Calculated properties

| crystal | case | method | remark | binding energy Eb of the oxygen 1s level with respect to the vacuum level of the surface without adsorbates (calibrated to one measured line) [eV] | binding energy offset of the oxygen 1s photoemission peak from the substrate's own peak [eV] |
|---|---|---|---|---|---|
| hydroxylated (-111) surface of monoclinic HfO2 with 2.3 terminal and 2.3 bridging OH groups per nm² | surface O atom (bonded to 3 Hf, and to Zr of the adsorbate; 1.3 Å below the adsorbate-free surface's top heavy atom) beside the adsorbed product of the step O-H* + Zr(NMe2)4 → O-Zr(NMe2)3* + HNMe2, θ = 0.76 nm⁻² | PBEsol ΔSCF on r²SCAN+rVV10 geometries | its lab check passed, but had no case like this; the product may have lower forms | 535.21 | -0.14 |
| amorphous SiO2 bearing 4.1 OH groups per square nanometer | surface O atom (bonded to Si, and to Si of the adsorbate; 0.3 Å below the adsorbate-free surface's top heavy atom; one of 2 alike) beside the adsorbed product of the step O-H* + O-SiMe2(NMe2)* → (O)2SiMe2* + HNMe2 (earlier: SiMe2(NMe2)2 binds at O-H and loses NMe2 as HNMe2), θ = 0.69 nm⁻² | PBEsol ΔSCF on r²SCAN+rVV10 geometries | its lab check passed, but had no case like this; one small patch, and a learned potential made the glass; the surface is metastable, as it has a lower form; the product may have lower forms | 537.97 | -0.19 |